vdW-DF3-opt1 run on Sr3MoO6 in C2/m finished: volume per atom = 14.6 A^3/atom
PET-OMAD-S (machine-learned potential) run on CsBH4 in F-43m, cubic finished: volume per atom = 15.6 A^3/atom
mBEEF run on CaSiAs2 in I-42d, tetragonal finished: volume per atom = 24.6 A^3/atom
DFT (r2SCAN) run on In2Bi2S3O3 in P1, triclinic finished: volume per atom = 20.7 A^3/atom